{"compound": "AlH2Cl adsorbed on Al/Ru-terminated RuAl(110)", "method": "rev-vdW-DF2", "shortest bond from adsorbate Al to surface Ru [Å]": 2.44, "shortest bond from adsorbate Al to surface Al [Å]": 2.90, "shortest bond from adsorbate H to surface Ru [Å]": 1.66, "Al-Cl bond length within the adsorbate [Å]": 2.10, "Al-H bond length within the adsorbate [Å]": 2.00}